When potassium calcium rhenium hydride (KCaReH9) (space group Pnma, no. 62) is calculated with r2SCAN, the average Bader volume of K is 19.4 Å^3, the average Bader volume of Ca is 13.5 Å^3, the average Bader volume of Re is 13.6 Å^3 and the average Bader volume of H is 7.9 Å^3.
We ran r2SCAN on intermetallic Sr3GaAl (space group Pmmn, no. 59) and found that its average Bader volume of Sr is 34.4 Å^3, its average Bader volume of Ga is 47.5 Å^3 and its average Bader volume of Al is 37.7 Å^3.
We ran r2SCAN+rVV10 on yttrium aluminum antimonide (Y6AlSb2) (space group P-62m, no. 189) and found that its average Bader volume of Y is 21.0 Å^3, its average Bader volume of Al is 39.9 Å^3 and its average Bader volume of Sb is 43.8 Å^3.
When PbYPuO6 (space group P-31c) is calculated with r2SCAN+U, the average Bader volume of Pb is 22.4 Å^3, the average Bader volume of Y is 13.1 Å^3, the average Bader volume of Pu is 13.2 Å^3 and the average Bader volume of O is 16.0 Å^3.
We ran r2SCAN+rVV10 on intermetallic Ba3Ni (space group Cmcm, no. 63) and found that its average Bader volume of Ba is 44.4 Å^3 and its average Bader volume of Ni is 38.2 Å^3.
When ClCsFe3Na2O14P4 (space group C2/c, no. 15) is calculated with r2SCAN+U, the average Bader volume of Cs is 32.4 Å^3, the average Bader volume of Na is 8.7 Å^3, the average Bader volume of Fe is 10.6 Å^3, the average Bader volume of P is 2.8 Å^3, the average Bader volume of O is 15.2 Å^3 and the average Bader volume of Cl is 25.8 Å^3.
We ran r2SCAN on tantalum niobium arsenide (TaNb2As) (space group I-4, no. 82) and found that its average Bader volume of Ta is 17.6 Å^3, its average Bader volume of Nb is 16.2 Å^3 and its average Bader volume of As is 19.1 Å^3.
When BaP2Si (space group C2/c, no. 15) is calculated with r2SCAN+rVV10, the average Bader volume of Ba is 26.7 Å^3, the average Bader volume of Si is 8.8 Å^3 and the average Bader volume of P is 31.3 Å^3.
When tantalum gallium arsenide (Ta5Ga2As) (space group Fmmm, no. 69) is calculated with r2SCAN, the average Bader volume of Ta is 16.1 Å^3, the average Bader volume of Ga is 16.3 Å^3 and the average Bader volume of As is 18.9 Å^3.
We ran r2SCAN on potassium bismuth beryllium fluoride (KBiBeF6) (space group P2_1/m, no. 11) and found that its average Bader volume of K is 19.4 Å^3, its average Bader volume of Bi is 15.8 Å^3, its average Bader volume of Be is 1.3 Å^3 and its average Bader volume of F is 14.7 Å^3.
When intermetallic CaIn6Ga (space group P4/mmm, no. 123) is calculated with r2SCAN, the average Bader volume of Ca is 15.1 Å^3, the average Bader volume of In is 27.6 Å^3 and the average Bader volume of Ga is 21.8 Å^3.
We ran r2SCAN+rVV10 on C9H13Cl2NO2 (space group P2_1, no. 4) and found that its average Bader volume of C is 7.6 Å^3, its average Bader volume of H is 6.3 Å^3, its average Bader volume of O is 17.7 Å^3, its average Bader volume of N is 10.9 Å^3 and its average Bader volume of Cl is 26.4 Å^3.
We ran r2SCAN on W2Ru5AlB2 (space group P4/mbm) and found that its average Bader volume of W is 13.9 Å^3, its average Bader volume of Ru is 15.6 Å^3, its average Bader volume of Al is 4.7 Å^3 and its average Bader volume of B is 6.5 Å^3.
When bismuth gallium chromium oxide (BiGa2CrO6) (space group C2/c, no. 15) is calculated with r2SCAN+U, the average Bader volume of Bi is 18.6 Å^3, the average Bader volume of Ga is 8.8 Å^3, the average Bader volume of Cr is 7.9 Å^3 and the average Bader volume of O is 13.4 Å^3.
We ran r2SCAN on LiPtF5 (space group C2/c) and found that its average Bader volume of Li is 3.1 Å^3, its average Bader volume of Pt is 12.4 Å^3 and its average Bader volume of F is 15.6 Å^3.
We ran r2SCAN+rVV10 on Ba3S2Te (space group P-3m1, no. 164) and found that its average Bader volume of Ba is 28.5 Å^3, its average Bader volume of Te is 51.9 Å^3 and its average Bader volume of S is 38.9 Å^3.
When intermetallic NiPt (space group Cmm2, no. 35) is calculated with r2SCAN, the average Bader volume of Ni is 10.5 Å^3 and the average Bader volume of Pt is 16.0 Å^3.
When calcium indium aluminum sulfide (Ca2InAlS5) (space group Cmc2_1, no. 36) is calculated with r2SCAN, the average Bader volume of Ca is 13.9 Å^3, the average Bader volume of In is 15.0 Å^3, the average Bader volume of Al is 5.0 Å^3 and the average Bader volume of S is 29.3 Å^3.
We ran r2SCAN on intermetallic CaGdPd4In2 (space group P-6m2, no. 187) and found that its average Bader volume of Ca is 13.6 Å^3, its average Bader volume of Gd is 17.6 Å^3, its average Bader volume of Pd is 22.7 Å^3 and its average Bader volume of In is 21.4 Å^3.
We ran r2SCAN+rVV10 on barium copper protactinium sulfide (Ba3CuPaS6) (space group Cc, no. 9) and found that its average Bader volume of Ba is 27.0 Å^3, its average Bader volume of Cu is 17.2 Å^3, its average Bader volume of Pa is 18.1 Å^3 and its average Bader volume of S is 31.0 Å^3.
When ordered YNi2Sb0.5As1.5 (space group P-4m2, no. 115) is calculated with r2SCAN, the average Bader volume of Y is 15.4 Å^3, the average Bader volume of Ni is 13.9 Å^3, the average Bader volume of Sb is 21.3 Å^3 and the average Bader volume of As is 19.8 Å^3.
When intermetallic LaY9In2 (space group P4/mmm, no. 123) is calculated with r2SCAN, the average Bader volume of La is 38.0 Å^3, the average Bader volume of Y is 26.6 Å^3 and the average Bader volume of In is 45.5 Å^3.
We ran r2SCAN on Ni4AuZn5 (space group P4/mmm) and found that its average Bader volume of Ni is 12.2 Å^3, its average Bader volume of Au is 18.7 Å^3 and its average Bader volume of Zn is 11.4 Å^3.
When magnesium vanadium oxide (MgV2O4) (space group Cm, no. 8) is calculated with r2SCAN+U, the average Bader volume of Mg is 4.8 Å^3, the average Bader volume of V is 8.3 Å^3 and the average Bader volume of O is 13.3 Å^3.